Computed values

AgNiCrF6 (P-31c) was studied in r2SCAN+U, where its incompressibility equals 59 GPa.

Sr2CaSnSe4 (P2/m) was studied in r2SCAN+rVV10, where its incompressibility equals 50 GPa.

gadolinium cobalt germanide (GdCoGe) (Pnma) was studied in r2SCAN, where its incompressibility equals 80 GPa.

Within r2SCAN, hafnium zirconium carbide (HfZrC) (C2/m) is found to have an incompressibility of 131 GPa.

Within r2SCAN+U, CoAs2Te2O10 (P-1) is found to have an incompressibility of 120 GPa.

Ca8La (I4/mmm) was studied in r2SCAN, where its incompressibility equals 19 GPa.

Within r2SCAN, Nb2V5Mo5 intermetallic (C2/m) is found to have an incompressibility of 212 GPa.

CsGaS2-mC16 (C2/c) was studied in r2SCAN+rVV10, where its incompressibility equals 19 GPa.

ytterbium chromium carbide (Yb2Cr2C3) (C2/m) was studied in r2SCAN, where its incompressibility equals 127 GPa.

Within r2SCAN, CaZr(AsO4)2 (C2/m) is found to have an incompressibility of 60 GPa.

Within r2SCAN, ordered CaMg0.5Zn1.5Al2 (P-4m2) is found to have an incompressibility of 60 GPa.

Rb2WSe4 (rubidium tetraselenotungstate) (Pnma) was studied in r2SCAN+rVV10, where its incompressibility equals 18 GPa.

Within r2SCAN, Mg2Rh2In3 intermetallic (C2/m) is found to have an incompressibility of 82 GPa.

NbWMo4 (C2/m) was studied in r2SCAN, where its incompressibility equals 263 GPa.

Within r2SCAN, calcium lanthanum ruthenium phosphide (CaLa2Ru6P6) (Immm) is found to have an incompressibility of 108 GPa.

Hf6InBi intermetallic (Pm-3) was studied in r2SCAN, where its incompressibility equals 111 GPa.